Computed values

| Compound | System | Method | CQ(⁶⁹Ga) [MHz] | Quadrupolar asymmetry parameter ηQ | N↑ − N↓ in the atom's Voronoi cell [electrons] | s-projected spin magnetization within the atom's PAW sphere [electrons] | net p-electron spin within the atom's projector augmented-wave sphere [electrons] | d-projected spin magnetization within the atom's PAW sphere [electrons] |
|---|---|---|---|---|---|---|---|---|
| GaN | cadmium–indium complex (Cd_Ga–In_Ga), charge +1, spin 1, about C1 symmetry, nucleus: Ga with 4 N at 1.93 to 1.96 Å, 1.96 Å from the atom with the most spin | hybrid DFT (HSE06) | 14.2 | 0.02 | -0.003 | -0.005 | -0.004 | 0.008 |